DFT results

revTPSS gives a neutral Y-on-La antisite in LaYAl2O6 (R32) (40-atom cell, from the pure elements) (remark: doubtful: it includes the strain energy of another functional's geometry) a ΔEf of -0.09 eV.

MS2 gives the (100) facet of ordered GaP₀.₅As₀.₅ (Pmn2₁) (4.0 Å thick film) an ionization potential (IP) of 5.85 eV.

HSE06@PBE predicts that the (010) facet of ordered Ga₀.₂Al₀.₈As (Cm) (6.0 Å thick film) has an ionization potential (IP) of 5.74 eV.

PBE gives LiSrCa₃GaAs₄ (Cm) a ΔH_mix relative to LiCa₄GaAs₄ (Cm) and LiSr₄GaAs₄ (Cm) of -5.098 meV atom⁻¹.

HSE06 predicts that Al₃BiAsSb (P3m1) has a theoretical widest DOS gap near the Fermi level EF of 0.542 eV and a theoretical energy of the lowest unoccupied state relative to the highest occupied state of 0.542 eV.

r2SCAN gives the Cd_Na defect (site 2 of 3) in NaAgCl₂ (sodium silver chloride) (P3m1) (doped with 11.1% cadmium) a highest spin magnetic moment among all atomic sites of 0.343 μB.

SevenNet-l3i5+D3(BJ) (machine-learned potential) predicts that ordered SiSe₀.₅S₁.₅ (C2) has an atomic volume of 22.2 Å³/atom.

rVV10 predicts that the (100) facet of ferroelectric orthorhombic hafnium oxide (10.4 Å thick film) (remark: doubtful: it includes the strain energy of another functional's geometry) has a specific surface energy of 1.60 J m⁻².

LDA predicts that the (110) facet of HfNbC₂ (hafnium niobium carbide) (P4/mmm) (9.1 Å thick film) has a DOS near EF (about ±0.2 eV) of 0.238 states/eV per atom.

PBEsol predicts that the neutral S_Pb defect in galena (lead sulfide) (32 atoms/cell) has an average outward relaxation of the first-neighbor shell around the defect of 0.019 Å and a largest atomic shift in the host crystal of 0.304 Å.

PET-OMat-S (machine-learned potential) predicts that the neutral V_Ga defect (next to 9 Al and 3 Ga) in ordered Ga₀.₅Al₀.₅ (Pm) (gallium-rich, 32 atoms/cell) has a ΔEf of 0.43 eV.

PBE predicts that the (100) surface of Ti4CN (Cmmm) (10.6 Å film) has a mean distance to the closest neighbouring atom of 2.075 Å, a slab thickness between the outermost nuclei of 9.595 Å and a smallest interatomic separation of 2.025 Å.

SevenNet-0 (machine-learned potential) gives Co₃ZnSi₅ (cobalt zinc silicide) (P3m1) an enthalpy of formation of -0.37 eV/atom.

r2SCAN predicts that the (100) facet of tetragonal rutile vanadium dioxide (9.2 Å thick film) has a magnetic moment of 0.33 μB/atom.

WC gives the neutral As_Al defect in GaAl₂As₃ (gallium aluminum arsenide) (C2/m) (30-atom supercell, referenced to the pure elements) (remark: doubtful: it includes the strain energy of another functional's geometry) a ΔEf of 0.86 eV.

r²SCAN+rVV10 predicts that the (0001) facet of Fe₂O₃ (ferric oxide) (R3̄c) (4.4 Å thick film) has a magnetic moment of 1.72 μB/atom.

rev-vdW-DF2 gives a neutral S vacancy in a sheet of WMo2S6 (36-atom cell) an electron affinity χ of 4.80 eV.

LDA gives the (0001) facet of ilmenite-type magnesium metagermanate (R3̄) (18.3 Å thick film) (remark: doubtful: it includes the strain energy of another functional's geometry) a specific surface energy of 1.29 J m⁻².

LDA gives a two-dimensional structure of Hf₂ZrSe₅Te an ionization potential (IP) of 5.34 eV.

WC gives LaScTa₂O₈ (lanthanum scandium tantalum oxide) (C222) (remark: doubtful) an electron effective mass of 0.45 mₑ.

PBEsol predicts that the neutral V_S defect (site 3 of 4) in Li₄GeSiS₆ (Cm) (36-atom supercell, referenced to the pure elements) (remark: doubtful: it includes the strain energy of another functional's geometry) has a ΔEf of 2.67 eV.

PBE predicts that the Si_C defect in a sheet of C (carbon) (doped with 5.56% silicon) (remark: doubtful) has an ionization potential (IP) of 4.08 eV.

HSE06@PBE gives HfGe₂Si₃N₈ (Pm) a theoretical band gap of 4.02 eV.

rev-vdW-DF2 predicts that AlB3N4 (P-43m) has an atomic volume of 7.1 Å³/atom.